First-principles data

At the r²SCAN+U level, spinel CaMn2O4 (I41/amd, tetragonal) shows a computed lowest direct bandgap of 1.98 eV. According to r2SCAN, Ru2Se3Br (R-3, rhombohedral) has a ρ_calc of 7.85 g/cm^3, a decomposition energy (negative if stable) of 127 meV per atom and an E_coh per atom of 3.95 eV/atom. At the PBE level, HoIrB2 (Pnma, orthorhombic) shows a ρ_calc of 12.58 g/cm^3, a decomposition energy (negative if stable) of -62 meV per atom and a Fermi-level density of states of 0.15 per eV per atom. At the r2SCAN level, Na3LiGe2O6 (P1, triclinic) shows a net magnetic moment μ of 0.00 μB per atom. At the PBE level, TaOs2 (Fd-3m, cubic) shows a net magnetic moment μ of 0.00 μB per atom. According to HSE06, Li2Zn(CO3)2 (P1, triclinic) has a net magnetic moment μ of 0.00 μB per atom. According to r2SCAN, LiMn5O8 (I-4m2) has a volume of 10.4 Å³ per atom. At the r2SCAN level, Ta5Ni2Ge3 (P21/m, monoclinic) shows a volume of 15.5 Å³ per atom. At the r2SCAN level, Mn2RuGe (P4/mmm) shows a ρ_calc of 8.55 g/cm^3, an E_coh per atom of 4.38 eV/atom and a Fermi-level density of states of 0.681 per eV per atom. According to r2SCAN, YB6C2 (Cmmm, orthorhombic) has a ρ_calc of 3.30 g/cm^3, a decomposition energy (negative if stable) of 156 meV per atom, an E_coh per atom of 6.52 eV/atom and a Fermi-level density of states of 0.17 per eV per atom. According to PBE, NaCuFeF6 (C2/c, monoclinic) has a largest atomic magnetic moment of 3.71 μB, a net magnetization of 0.41 T and an energy advantage of parallel spin alignment over the best alternative arrangement of 45.3 meV per magnetic atom. According to r2SCAN, Li2ZnGe3 (P3m1, trigonal) has a modulus of elasticity in shear of 32.8 GPa and a Young's modulus (Y) of 83 GPa.